Calculated properties

## vacancy-compensated Nd-doped Pca2₁ ZrO2, Nd on 6.25% of cation sites and vacancies on 1.56% of O sites, ε = +2% (biaxial), (111) film, Zr30Nd2O63 SQS supercell, uniform P reversal, oxygen moving across the cation planes via a Pbcm structure
HSE06 on r2SCAN+rVV10 geometries results
remark: not checked against measurements
polarisation switching barrier: 165.8 meV per formula unit

## wurtzite GaN with Be on 4.17% of the cation sites and Si on 4.17% of the cation sites, stress-free, one quasi-random Ga44Be2Si2N48 cell, uniform polarization reversal through the layered hexagonal structure
DFT-r2SCAN results
remark: not checked against measurements
polarisation switching barrier: 488.8 meV per formula unit
end-point energy difference of the switching path (final minus initial) at fixed dopant arrangement: -1.2 meV per formula unit
Psp (half the switching charge along c): 135.4 μC cm⁻²

## cation-codoped polar orthorhombic Hf0.5Zr0.5O2 containing Sr (3.12% of cation sites) and W (3.12% of cation sites), 0 GPa, one Hf15Zr15SrWO64 quasirandom supercell, spatially uniform +P to −P switching, tetragonal pathway
HSE06 on r2SCAN+rVV10 geometries results
remark: not checked against measurements; probably an upper bound
polarisation switching barrier: 37.3 meV per formula unit

## Hf0.5Zr0.5O2 (Pca2₁) doped with Ce at 12.5% of the cation sublattice, (001) film, -2% biaxial strain, Hf14Zr14Ce4O64 SQS cell, homogeneous polarization switching via the tetragonal phase
DFT (LDA) results
remark: not checked against measurements
polarisation switching barrier: 42.2 meV per formula unit
end-point energy difference of the switching path (final minus initial) at fixed dopant arrangement: 5.4 meV per formula unit
Psp (half the switching charge along c): 53.8 μC cm⁻²

## vacancy-compensated Sr-doped Pca2₁ Hf0.5Zr0.5O2, Sr on 6.25% of cation sites and vacancies on 3.12% of O sites, (001) layer, +2% biaxial strain, one quasi-random Hf15Zr15Sr2O62 structure, lowest polarization-inversion path found with no constraint on the path, 32 formula units
DFT (LDA) results
remark: not checked against measurements; the path passes a structure below both polar states
polarisation switching barrier: 27.9 meV per formula unit

## wurtzite AlN alloyed with Y at 8.33% of the cation sites, film orientation (0001), biaxial strain -3%, one Al44Y4N48 SQS, switching path: uniform, via layered hexagonal
DFT (LDA) results
remark: not checked against measurements
polarisation switching barrier: 626.7 meV per formula unit
end-point energy difference of the switching path (final minus initial) at fixed dopant arrangement: 0.7 meV per formula unit

## polar orthorhombic (Pca21) Hf0.5Zr0.5O2 with La on 12.5% of the cation sites and W on 6.25% of the cation sites, stress-free, one quasi-random Hf13Zr13La4W2O64 cell, uniform polarization reversal with oxygen crossing the cation planes, through Pbcm
DFT-r2SCAN results
remark: not checked against measurements
polarisation switching barrier: 167.0 meV per formula unit
end-point energy difference of the switching path (final minus initial) at fixed dopant arrangement: -2.1 meV per formula unit
Psp (half the switching charge along c): 77.0 μC cm⁻²

## wurtzite ZnS alloyed with Cd at 33.3% of the cation sites, zero stress, one Zn32Cd16S48 SQS supercell, coherent switching path through the planar layered-hexagonal structure
HSE06 on r2SCAN+rVV10 geometries results
remark: not checked against measurements
polarisation switching barrier: 290.4 meV per formula unit